First-principles data

monoclinic MnCl₃ in C2/m / r2SCAN+rVV10 / mass density 2.91 g/cm³ / decomposition energy ΔE_d (compound minus competing phases) -55 meV per atom / cohesion energy 3.26 eV atom⁻¹
orthorhombic TaRhPt in Pnma / DFT (r2SCAN) / mass density 17.12 g/cm³ / cohesion energy 7.03 eV atom⁻¹ / density of states at the Fermi level 0.62 per eV per atom